| Compound | Symmetry | System | Functional | Remark | Substitution energy [eV] |
|---|---|---|---|---|---|
| CaGa6Ni | P4/mmm | In-for-Ga substitution (9-fold site), 1/24 substitution | BEEF-vdW | doubtful: it includes the strain energy of another functional's geometry | 0.45 |
| Al4Au3Ca2In | P-4m2 | Ge-for-In substitution, 1/4 substitution | HSE | - | -0.15 |
| 6R-tantalum disulfide | R3m | Si-for-S substitution (site 3 of 4), 1/16 substitution | r²SCAN+D3(BJ) | - | 4.18 |
| Au3CuSn4 | P-3m1 | In-for-Sn substitution (site 1 of 4), 1/24 substitution | SG4 | doubtful: it includes the strain energy of another functional's geometry | 0.07 |
| K2NiF4-type dicalcium silicate | I4/mmm | S-for-O substitution (next to 2 Si), 1/20 substitution | r²SCAN | - | 6.54 |
| Cu3NbS2Te2 | Cmm2 | Cl-for-Te substitution, 1/8 substitution | MACE-MPA-0 (machine-learned potential) | - | -0.57 |
| ordered Sn0.4Ge0.6S0.2Se0.8 | Cm | Tl-for-Sn substitution (next to 6 Se), 1/6 substitution | r²SCAN | doubtful: it includes the strain energy of another functional's geometry | 0.02 |
| Ni13Ti3 | P-6m2 | Fe-for-Ni substitution (next to 8 Ni and 4 Ti), 1/39 substitution | SevenNet-l3i5 (machine-learned potential) | - | 0.63 |
| CaS2Y | P63/mmc | Sr-for-Ca substitution, 1/8 substitution | r²SCAN | - | 0.04 |
| Co3Si | I4/mcm | Zn-for-Si substitution, 1/8 substitution | GGA-PBEsol | - | 2.20 |
| GeNZr3 | Cmcm | O-for-N substitution, 1/6 substitution | r²SCAN | - | -1.67 |
| Ag2BaS3SeSn | P1 | Cl-for-Se substitution, 1/4 substitution | GGA-PBEsol | - | 0.10 |
| Mg6PtRh2 | P-3m1 | Ni-for-Rh substitution, 1/8 substitution | r²SCAN | - | 1.22 |
| ordered MgSiP0.5As1.5 | C2 | Se-for-P substitution, 1/4 substitution | HSE | doubtful: it includes the strain energy of another functional's geometry | 0.75 |
| Ti3Pt | Pm-3n | Co substituting for Pt, 1 in 8 | HSE | - | 3.35 |
| Ga3K | F222 | Sn-for-Ga substitution (4-fold site), 1/18 substitution | r²SCAN+rVV10 | doubtful: it includes the strain energy of another functional's geometry | 0.69 |
| ordered MoS1.5Te0.5 | P-3m1 | Se-for-Te substitution, 1/6 substitution | DFT-LDA | doubtful: it includes the strain energy of another functional's geometry | -1.04 |
| rhombohedral CuO2Sc | - | Ca-for-Sc substitution, 1/7 substitution | r²SCAN | - | 2.74 |
| monoclinic AlNbO4 | C2/m | Ta substituting for Nb, 1 in 6 | r²SCAN+rVV10 | doubtful: it includes the strain energy of another functional's geometry | -1.22 |
| h-tungsten trioxide | P63/mcm | P-for-O substitution (next to 1 W), 1/18 substitution | rVV10 | doubtful: it includes the strain energy of another functional's geometry | 5.53 |
| AlGa2PSb2 | P1 | As-for-P substitution (next to 3 Al and 1 Ga), 1/6 substitution | GGA-PBEsol | - | 0.07 |
| AlBGaN3 | P21 | Zn-for-B substitution, 1/6 substitution | r²SCAN+D3(BJ) | doubtful: it includes the strain energy of another functional's geometry | 4.34 |
| CdZn3Te4 | P1 | Hg substituting for Cd, 1 in 4 | r²SCAN | - | 0.74 |
| ordered InAs0.375Sb0.625 | Cm | S-for-As substitution (site 2 of 3), 1/9 substitution | GGA-PBEsol | doubtful | -0.30 |
| TaPtSe2Te2 | P-3m1 | Bi substituting for Se, 1 in 8 | BEEF-vdW | - | 0.57 |
| Ge5Si | P-1 | Ga-for-Ge substitution (site 5 of 5), 1/20 substitution | GGA-PBEsol | - | 0.25 |
| MgCd2HgSe4 | I-42m | Bi substituting for Mg, 1 in 4 | PET-OMAD-S (machine-learned potential) | - | 2.54 |
| ω-titanium | - | Mn on a lattice site (11-fold site), 1/36 substitution | HSE | - | 1.67 |
| nickel monoboride | Cmcm | Br-for-B substitution, 1/12 substitution | optB88-vdW | doubtful: it includes the strain energy of another functional's geometry | 6.00 |
| LaAuZn2Ge | I4mm | Pt substituting for Au, 1 in 5 | optB88-vdW | doubtful: it includes the strain energy of another functional's geometry | -0.70 |
| Pb5S2Te3 | C2/m | Bi substituting for Te (site 1 of 2), 1 in 9 | r²SCAN | - | 1.85 |
| Nb2PtTe6 | C2/m | Zr-for-Nb substitution, 1/10 substitution | MACE-MPA-0 (machine-learned potential) | doubtful: it includes the strain energy of another functional's geometry | -0.91 |